formula	symmetry	method	remark	ΔEf [eV/atom]
Hf₂LaNaO₆	R3	SCAN+rVV10	doubtful	-3.66
GaInNAs	P3m1	optB88-vdW	-	-0.04
ordered WSi₀.₅Ge₀.₅	Cmmm	PBEsol	-	0.27
AuZnRhSc	Pmmm	PBEsol	-	-0.64
SrSiAs₂	I4̄2d	HSE06	-	-0.71
Al2Ga2S5Se	C2	HSE06	-	-0.84
Ta2V3Cu	R-3m	PET-OMat-S (machine-learned potential)	-	0.00
NiTiZr₂Si₄	Pm	r²SCAN	-	-0.63
LaPt2As2	I4/mmm	LDA	-	-0.91
ZnNi₄Yb	F4̄3m	PBEsol	-	-0.27
Pb₂FeKO₆	R3	HSE06	not the ground state; doubtful: it relaxed to a cell whose proportions differ from the given one's by over 8%	-0.97
RhV₂Si₂	P4/mbm	optB88-vdW	-	-0.46
TiTaMo2	F-43m	r²SCAN	-	-0.05
Pb₄Al₄Sc₃Y	Cm	LDA	doubtful: it includes the strain energy of another functional's geometry	-0.29
ordered K₃AuI₀.₅Br₁.₅	C2	PET-MAD-S 1.6+D3(BJ) (machine-learned potential)	-	-1.45
CdCu₂SiS₂Se₂	Fmm2	mBEEF	-	-0.49
Zn₂SnHgTe₄	C2/m	PET-MAD-S 1.6 (machine-learned potential)	-	-0.22
ordered Cd₀.₅Mg₀.₅S₀.₅Se₀.₅	Cm	r2SCAN+D3(BJ)-ATM	doubtful: it includes the strain energy of another functional's geometry	-1.19
SnThCs₂S₄	P2/m	PET-MAD-S 1.6 (machine-learned potential)	-	-1.59
Ir₆Ti₄LaCa	I4/mmm	PBEsol	-	-0.72
kesterite CdCu₂GeS₄	-	r²SCAN	-	-0.53
PtMoNb₂	Fm3̄m	MS2	-	-0.22
Pd₃NaB	P6/mmm	r2SCAN+SOC	-	-0.34
In₂VTi₃Hf₂C₂	Fmmm	r²SCAN	-	-0.56
SnTiS₄	P3m1	rVV10	-	-0.93
PdPt5Sn2	I4/mmm	SevenNet-0 (machine-learned potential)	-	-0.39
CaNa₂Cl₄	C2/m	vdW-DF3-opt2	-	-2.23
Bi₄PtPd₃Y₄	P4̄3m	r²SCAN	-	-1.09
ordered AlAs₀.₅Sb₀.₅	I4̄2d	PBEsol	-	-0.27
ordered Zr₀.₅Ti₁.₅N₂O	Amm2	LDA	-	-2.33
InAgSiS₄	I4̄	PBEsol	-	-0.55
ordered In₀.₂₅Al₀.₇₅P₀.₅As₀.₅	Pmm2	r²SCAN	-	-0.60